Calculations on HfFeHg4 (F-43m) with mBEEF yield an energy of formation of 0.51 eV per atom.
Calculations on ZrP₁₂ (Fm3̄m) with HISS yield a density of states within about 0.4 eV of the Fermi level of 0.588 states/eV per atom.